With MS-PBEl, we obtain for Nb₂TaTi (#47) a density of states within about 0.2 eV of the Fermi energy of 1.596 states/eV per atom and an average vF of 4.060 10⁵ m/s.
Calculations on Al₂Ga₄Sb₃P₃ (#156) with DFT-PBEsol (remark: without LO-TO splitting) yield a highest optical phonon frequency at Γ of 423 cm-1.
With DFT-r2SCAN, we obtain for Ge4Sn (C2/m) a mass density of 5.407 g/cm3, an average nearest-neighbor distance of 2.490 angstrom, a lattice parameter a of 21.51 angstrom, a lattice constant b of 4.140 angstrom, a lattice constant c of 5.866 angstrom and a β (conventional cell) of 105.7 degrees.
Calculations on SnCu₄SiS₆ (#8) with MACE-MPA-0 (machine-learned potential) yield an atomic volume of 19.1 Å³ per atom.
Calculations on Al₃Ni₂Sr (#191) with DFT-HSE06 yield an atomic volume of 17.2 Å³ per atom.
Calculations on PtTe (R-3m) with DFT (LDA) yield a density of states within about 0.2 eV of the Fermi energy of 0.469 states/eV per atom and an average vF of 7.906 10⁵ m/s.
Calculations on Ca₃NF₃ (#11) with PET-MAD-S 1.6 (machine-learned potential) yield a formation energy from the elements of -3.12 eV atom⁻¹.
Calculations on Ga₂NiPtCa (#119) with AM05 yield a formation energy from the elements of -0.61 eV atom⁻¹.
Calculations on CdPt₂La₂ (#12) with SG4 yield a density of states within about 0.4 eV of the Fermi energy of 0.644 states/eV per atom.
With DFT-HSE06, we obtain for AlIn₃P₂As₂ (#38) a distance from phosphorus to the furthest atom in its first coordination sphere of 2.591 angstrom.
With PBEsol0, we obtain for IrKTe₂ (#164) a bulk modulus of 55 GPa.
With SCAN+rVV10, we obtain for L12 SnNi₃ (under uniaxial strain of -0.8% in the [001] direction) a density of states within about 0.2 eV of the Fermi energy of 0.650 states/eV per atom, an average vF of 1.523 10⁵ m/s, an E_strained − E_unstrained of 0.334 meV/atom and a stress along the uniaxial loading direction (positive for tension) of -1.196 GPa.